First-principles data

HSE06 run on zinc-blende GaSb (F-43m), O on Sb's site, net spin 1 μB at charge 0 and 0 μB at charge -1, in a metastable form at charge -1 (remark: one charge is never the lowest (negative U)) finished: mass-weighted displacement ΔQ between the charge states (0/-1) = 5.11 amu^½ Å, largest displacement of an atom between the charge states (0/-1) = 0.50 Å
PBEsol on HSE06 geometries run on cubic yttrium oxide (Ia-3, no. 206), tin on the yttrium site (Sn_{Y}), charge -2, spin 1/2, on the Y site with 6 O at a mean 2.28 Å, about C3 symmetry, nucleus: Y with 6 O at 2.25 to 2.32 Å, 5.9 Å from the atom with the most spin, mean of 3 alike (remark: this charge is never the stable one; the isotropic part lacks core polarization) finished: isotropic ⁸⁹Y hyperfine coupling a = -0.78 MHz, axial ⁸⁹Y hyperfine coupling b (A∥ = a + 2b) = -0.10 MHz
r2SCAN+rVV10 run on hexagonal La2O3(0001) surface, bare to begin with, after 7.5 O per nm² were each replaced by 2 Cl, 1.20 nm² cell (remark: a rebuilt layer, which a real surface needn't reach) finished: highest occupied level of the slab's upper half (relative to vacuum) = -7.56 eV, lowest unoccupied level of the slab's upper half (relative to vacuum) = -3.80 eV
harmonic transition-state theory on rev-vdW-DF2 run on reaction Rh(MeCp)(chd)* → Rh(MeCp)* + chd* on Rh(211) precovered with 1.7 (MeCp) per nm², 1.78 nm² cell, chd: 1,3-cyclohexadiene (remark: this method missed its lab check on clean surfaces' barriers; the layer has a lower arrangement that the search missed; DFT didn't follow the whole path; may be too fast, as any rise to the separated fragments isn't counted) finished: log10 of the reaction probability per collision from the gas (300 °C, if the layer doesn't block it) = 0.0
r2SCAN with half a core hole run on amorphous Ga-Zn mixed oxide with a molar Ga-to-Zn ratio of 1:2, O atom (neighbours Ga at 1.83 Å (which has 4 O), Zn at 1.90 Å (3 O), Zn at 2.01 Å (4 O); 2.82 Å from the defect) at an O vacancy (charge 0; the missing O was bonded to 1 Ga and 3 Zn; nearest metals Zn at 1.5 Å, Ga at 1.7 Å, Zn at 2.0 Å, Zn at 3.1 Å and Zn at 3.2 Å), 1 eV broadening, energy scale calibrated to ZnO's measured peak (remark: such values missed their lab check; a learned potential made the glass) finished: peak energy of the O K-edge absorption (5th of 5 peaks) = 545.6 eV
HSE06-D3(BJ)//r2SCAN+rVV10 run on ZnF2(110), ligand transfer F* + SiBr4 → Br* + SiFBr3, which hands Br to a top Zn atom (originally bonded to 5 F), 1.65 nm² cell (remark: r2SCAN+rVV10 missed its lab check on barriers; a more strongly bound state lies off this path) finished: overall barrier (largest rise from any state to a later one, desorption included) = 0.69 eV
BEEF-vdW on rev-vdW-DF2 geometries run on H-passivated Ge(111) surface with one H per top-layer Ge, ordered monolayer of the alkyne C20H38 (Ge-H* + R-C≡CH → Ge-CH=CHR*, R = octadecyl) (remark: not checked against measurements; a small difference, which magnifies errors) finished: reaction energy per added molecule (on going from 3.61 to 4.81 per nm², negative if favourable) = -3.0 eV
ωB97X-D3(BJ) run on the gas-phase ligand exchange SiH2Br2 + SiH4 → SiH3Br + SiH3Br finished: activation entropy at 298 K and 1 bar (from separated reactants, singlet path) = -131.7 J/(mol K), zero-point contribution to the activation enthalpy (from separated reactants, singlet path) = 6.7 kJ/mol
r2SCAN+rVV10 run on metal-ferroelectric-metal stack of (111)-oriented Pca2_1 Hf0.5Zr0.5O2 and Pt(111) electrodes at zero bias, 6 cation planes thick, ordered alloy, fcc Pt strained to fit the film, abrupt single-domain model, polarization counted from cubic fluorite, polarized from bottom to top, with one O vacancy just under cation plane 6 from the bottom (by its place in the cubic fluorite), on a site that is fourfold in the bulk, one per 45 Å², neutral cell, planes counted from the interface that the polarization points away from (remark: not checked against measurements; an electrode reconstructed) finished: defect-induced band shift relative to the Fermi level in cation plane 1 = -0.14 eV, defect-induced band shift relative to the Fermi level in cation plane 2 = -0.24 eV, defect-induced band shift relative to the Fermi level in cation plane 3 = -0.37 eV, defect-induced band shift relative to the Fermi level in cation plane 4 = -0.49 eV, defect-induced band shift relative to the Fermi level in cation plane 5 = -0.67 eV, defect-induced band shift relative to the Fermi level in cation plane 6 = -0.26 eV
rev-vdW-DF2//r2SCAN+rVV10 run on SiMe3(NMe2) adsorbed on AlN(10-10), with one F on each top Al and one H on each top N, coverage 1.08 per nm², intact (remark: not checked against measurements) finished: adsorption energy (negative if bound) = -0.52 eV
RPBE on r2SCAN geometries run on Ni2Si (Pnma), dissolved Zn, rich limits set by the pure elements or spontaneous vacancies, ignoring other compounds (remark: not checked against measurements) finished: equilibrium activation energy of diffusion as an interstitial, from its most stable site (Ni-rich) = 5.00 eV, equilibrium activation energy of diffusion as an interstitial, from its most stable site (Si-rich) = 3.75 eV
HSE06 on r2SCAN geometries run on non-crystalline Ga2O3, O atom (bonded to 3 Ga; 3.65 Å from the defect) at an O vacancy (charge 0; the missing O was bonded to 3 Ga; nearest metals Ga at 1.7 Å, Ga at 1.7 Å, Ga at 2.1 Å, Ga at 3.1 Å and Ga at 3.2 Å) (remark: such values missed their lab check; a learned potential made the glass) finished: quadrupole coupling C_Q of ¹⁷O = 4.94 MHz
ωB97M-V/SMD//B3LYP-D4 with 12 explicit outer waters run on aqueous complexation of [Rh(H2O)6]³⁺ with the dianion C3H2O4²⁻ yielding [Rh(C3H2O4)(H2O)4]⁺ plus 2 H2O, ligand, in any protonation state: malonate (remark: this method missed its lab check; the method's mean absolute error on like measurements is 2.5 log units) finished: log10 of the binding constant at 25 °C = 14.7, standard Gibbs energy of reaction at 25 °C = -84.2 kJ/mol
harmonic transition-state theory on RPBE//rev-vdW-DF2 run on SiF2(CH3)2(ads) → SiF(CH3)2(ads) + F(ads) on the Pt(111) surface finished: log10 of the backward rate constant in s⁻¹ (300 °C, per site at unit coverages) = 11.2, log10 of the reaction probability per collision from the gas (300 °C) = -19.9
r2SCAN on HSE06 geometries run on 4H-silicon carbide (P63mc, no. 186), beryllium on the silicon site adjacent to vanadium on the silicon site, 4H polytype, charge 0, spin 1/2, on the hexagonal site of Si and the quasi-cubic site of Si, about C1 symmetry finished: net spin on all the Be atoms = 0.05 electrons, net spin on all the C atoms = 0.90 electrons, net spin on all the Si atoms = 0.04 electrons, net spin on all the V atoms = 0.01 electrons
LC-ωPBE-D3(BJ)/SMD//B3LYP-D4 with no outer waters and a literature proton hydration energy run on the aqueous equilibrium [Bi(C2H7O7P2)(H2O)7]²⁺ ⇌ [Bi(C2H6O7P2)(H2O)6]⁺ + H2O + H⁺, ligand, in any protonation state: 1-hydroxyethane-1,1-diphosphonate (remark: the same calculation in ωB97M-V/SMD missed its lab check; the method's mean absolute error on like measurements is 4.1 log units) finished: pKa at 25 °C = -4.1
ωB97M-V//ωB97X-D3(BJ) run on gas-phase proton-transfer reaction Al(CH3)Cl2 + HCl → AlCl3 + CH4 finished: Eckart tunneling factor at the highest transition state (100 °C) = 1.6, Eckart tunneling factor at the highest transition state (200 °C) = 1.3, Eckart tunneling factor at the highest transition state (300 °C) = 1.2, Eckart tunneling factor at the highest transition state (400 °C) = 1.1
r2SCAN on r2SCAN+rVV10 geometries run on bare diamond(100), with symmetric dimers (2×1), C atom (bonded to H, N and C) of intact adsorbed pyridine, coverage 0.99 per nm² finished: Bader charge of C (ground state) = 0.78 e, Bader charge of C (with the core hole, counting its charge) = -0.52 e, adsorbate's gain of Bader electrons with the core hole (which overstates the charge transfer) = 0.46
r2SCAN run on InAs (F-43m) with Sn on 3.12% of the As sites (5.6×10²⁰ cm⁻³), periodic array of neutral dopants, at the undoped r2SCAN+rVV10 lattice, no spin-orbit coupling (remark: not checked against measurements) finished: number of free holes per dopant = 1
r2SCAN+rVV10//rev-vdW-DF2 run on reaction dmap* + HI* → Hdmap* + I* on Cu(111), Hdmap: 1-dimethylamino-2-propanol, dmap: 1-dimethylamino-2-propoxide (remark: not checked against measurements) finished: reaction energy (each species adsorbed separately) = -1.29 eV
RPBE run on threefold-coordinated Si atom (O_3≡Si•) near the interface of SiO2 on polar 4H-SiC faces, 4.6 Å into the amorphous SiO2 from interface 1, the Si face, (0001), of 4H-SiC against SiO2, total charge 0, reaction: Si• + H2S → Si-SH + H (remark: one path at one site in one model; no saddle lies above both ends; not checked against measurements) finished: energy of the transition state relative to the neutral dangling bond alone and H2S in the gas = 1.19 eV
ωB97M-V/SMD//B3LYP-D4 run on aqueous cleavage of the Si-N bond of Si(OPO(OH)2)(OH)2-NHSiH3 (a cluster model of nitride in phosphoric acid) by HF with H3PO4, 3 further explicit waters, etchant at 1 mol/L, its parts already together, associative path (remark: this method missed its lab check; ωB97M-V's Si-N barriers are far below those from measured etch rates) finished: Gibbs energy barrier at 25 °C (largest rise from the reactants or any minimum reached first, even off the path) = 63.7 kJ/mol, log10 of the Eyring rate per bond in s⁻¹ (25 °C, 1 mol/L of preassociated etchant) = 1.6
HSE06 run on near-interface Si vacancy in Al2O3/Si(001), 8.6 Å into the Si from interface 2, the lower (001) face of Si against Al2O3, at a site bonded to 4 Si (remark: one site in one model; a broken-symmetry spin state) finished: net spin moment (charge state 0) = 0.00 μB, shortest distance across the vacancy, Si-Si (charge state 0) = 2.86 Å, largest Hirshfeld spin of one atom, on Si (charge state 0) = -0.46 μB
r2SCAN run on amorphous In-Ga mixed oxide with a molar In-to-Ga ratio of 3:1, O atom (bonded to 3 In; 2.14 Å from the defect) at interstitial H (charge +1; as a hydroxyl; nearest metals In at 2.5 Å, In at 2.7 Å, In at 2.9 Å, In at 3.0 Å and In at 3.1 Å) (remark: not checked against measurements; a learned potential made the glass; without the cell's charged background, about 0.2 eV higher per unit of positive charge; with the core hole its sign may differ) finished: initial-state O 1s binding-energy shift (relative to its element's mean in the defect-free film) = 0.11 eV, initial-state O 1s binding-energy shift (relative to the same atom without the defect) = 0.22 eV